{"compound": "tetragonal Pd4S (001) with a pyrochlore Bi2Ru2O7 (100) overlayer", "method": "r2SCAN+rVV10", "remark": "the work of separation and contact potential missed their lab checks", "W_sep [J m⁻²]": 1.64, "ΔΦ (Bi2Ru2O7 relative to Pd4S) [eV]": 0.11}
{"compound": "Np(HPO3)2", "space_group": "P-3m1", "method": "r2SCAN+rVV10", "Np 6d orbital occupancy per atom": 1.4, "centroid of the occupied Np 6d PDOS (E_VBM = 0) [eV]": -5.12, "Np 5f orbital occupancy per atom": 3.7, "centroid of the occupied Np 5f PDOS (E_VBM = 0) [eV]": -1.00, "H 1s orbital occupancy per atom": 1.0, "centroid of the occupied H 1s PDOS (E_VBM = 0) [eV]": -5.25}
{"compound": "hexagonal MoS2 (0001) on a monoclinic BiS2 (110) substrate", "method": "r2SCAN+rVV10 with HSE06 band edges", "remark": "this method missed its lab check", "conduction-band offset (MoS2 minus BiS2) [eV]": -0.07}
{"compound": "Ba3Sn2", "space_group": "P43212", "system": "p-type carriers", "method": "r2SCAN + SOC", "remark": "The undoped crystal's own electrons and holes change the coefficient by 10 μV/K or more up to 10¹⁹ per cm³ at 600 K and up to 10²⁰ at 900 K, and the second set's often at heavier doping and lower temperature too. Those values, of which some even have their sign reversed, hang on the gap, and on giving electrons and holes the same relaxation time. r2SCAN usually makes a gap too narrow. HSE06 gives these bands a gap of 0.71 eV", "thermopower S with 1e+18 carriers/cm³ at 600 K [uV/K]": 31}
{"compound": "pyrochlore Gd2Sn2O7 (110) with an orthorhombic Pd3S (001) overlayer", "method": "r2SCAN+rVV10", "remark": "this method failed a lab check: work of separation", "W_sep [J m⁻²]": 0.83}
{"compound": "MnInSn2S5", "space_group": "P21", "method": "r2SCAN+rVV10", "magnitude of the spin contribution to the manganese magnetic moment in the presence of SOC [μB]": 3.51}
{"compound": "Sr6PdAu2", "space_group": "Pnnm", "method": "r²SCAN", "Au-site V_zz [×10²¹ V/m²]": 4.75, "EFG asymmetry parameter η at the Au site": 0.39}
{"compound": "orthorhombic BaAu2P4 (001) with a TiO2 (110) [P42/mnm] overlayer", "method": "r2SCAN+rVV10", "W_sep [J m⁻²]": 0.67, "shortest distance across the interface [Å]": 2.61, "interface dipole [eV]": 2.52}
{"compound": "FePt", "space_group": "C2/m", "method": "r2SCAN + SOC", "orbital magnetic moment of iron with spins along [−0.46 0 1] [μB]": 0.078, "orbital magnetic moment of platinum with spins along [−0.46 0 1] [μB]": 0.074, "orbital magnetic moment of iron with spins along the b axis [μB]": 0.059, "orbital magnetic moment of platinum with spins along the b axis [μB]": 0.092}
{"compound": "K2MgBr6", "space_group": "C2/m", "method": "r2SCAN+rVV10", "luminous transmittance of a 10 nm thick film [%]": 83}
{"compound": "Sc2IrZn", "space_group": "P4/mmm", "method": "r²SCAN", "size of the Ir NMR quadrupolar coupling C_Q [MHz]": 136, "Ir NQR frequency ν_NQR (highest line) [MHz]": 68.2}
{"compound": "ZrCl3", "space_group": "P63/mcm", "experiment": "a = 6.38 Å (β-TiCl3 type, X-ray diffraction)", "method": "revPBE", "remark": "it relaxed far from the starting structure", "lattice constant a [Å]": 8.390, "cell length c [Å]": 6.118}
{"compound": "ScHfMn4", "space_group": "F-43m", "method": "r2SCAN + SOC", "magnetocrystalline anisotropy coefficient [MJ/m³]": 0.53, "E_MAE [meV per magnetic atom]": 0.079}
{"compound": "Rb2AuAsS4", "space_group": "P21/m", "system": "197Au Mössbauer parameters", "method": "r2SCAN+rVV10", "Au quadrupole splitting [mm/s]": -6.03, "Au-site V_zz [×10²¹ V/m²]": -55.0, "EFG asymmetry parameter η at the Au site": 0.45}
{"compound": "MnNi6Ir2", "space_group": "P-1", "system": "193Ir Mössbauer parameters", "method": "r²SCAN", "Ir quadrupole splitting [mm/s]": -0.58, "Ir-site V_zz [×10²¹ V/m²]": -3.37, "EFG asymmetry parameter η at the Ir site": 0.84}
{"compound": "RuIrZn", "space_group": "I4mm", "method": "r²SCAN", "size of the Ir NMR quadrupolar coupling C_Q [MHz]": 16.5, "Ir NQR frequency ν_NQR (highest line) [MHz]": 8.25}